crystal	symmetry	system	lab value	functional	remark	result
TaReO6	Pc	-	-	hybrid DFT (HSE06)	-	calculated Eg^dir 1.53 eV
Cs2La2Ta3NbO14	Cmm2	-	-	hybrid DFT (HSE06)	-	enthalpy of formation -3.03 eV/atom
Cs2Cu3Au3S4	P-3m1	(0001) face, another termination	-	r2SCAN+rVV10	may be polar	surface energy per unit area 0.58 J/m^2
NaAlO2	Pna21	-	density = 2.693 g/cm³ (β)	hybrid DFT (HSE06)	-	calculated Eg^dir 5.69 eV; mass per unit volume 2.76 g/cm3; energy relative to competing phases -111 meV atom⁻¹
α-LaS2	P21/c	-	-	the study of doping limits (r2SCAN+rVV10, against HSE06's band edges)	-	p-type doping limit above the VBM -0.30 eV; n-type Fermi-level pinning position below the conduction band edge -0.26 eV
Hf6Cd4Tl2N3	P-3m1	-	-	DFT (r2SCAN)	-	total magnetic moment per atom 0.00 μB per atom
ScZr11N16	Pm	-	-	DFT (r2SCAN)	-	mass per unit volume 6.10 g/cm3; energy relative to competing phases 56 meV atom⁻¹; cohesive energy of the solid 6.87 eV/atom; total density of states (TDOS) at EF 0.21 per eV per atom
Ti9GeAs8	P-6m2	-	-	r2SCAN+rVV10	-	total magnetic moment per atom 0.00 μB per atom
AgHgVO4	C2/c	-	-	r2SCAN, harmonic	-	min. optical phonon freq. at Γ (DFT-r2SCAN, neg. if imag.) 27 cm^-1; largest vibrational wavenumber at the Brillouin-zone centre (r2SCAN, LO shift omitted) 867 cm^-1; lowest phonon frequency at cell-doubling wave vectors from r2SCAN (negative values denote imaginary modes) 12 cm^-1; max. imag. phonon freq. (r2SCAN, listed as negative, 0 if none) 0 cm^-1; upper limit of the r2SCAN phonon spectrum 920 cm^-1; mean phonon wavenumber at the r²SCAN level 310 cm^-1
Ba3MgAu5	Pmmn	-	-	DFT (r2SCAN)	-	enthalpy of formation -0.76 eV/atom
HoErWB6	Pbam	-	-	r2SCAN+rVV10	-	average volume per atom 10.7 Å³ per atom
PbO2	Pbca	-	-	DFT (r2SCAN)	-	total magnetic moment per atom 0.00 μB per atom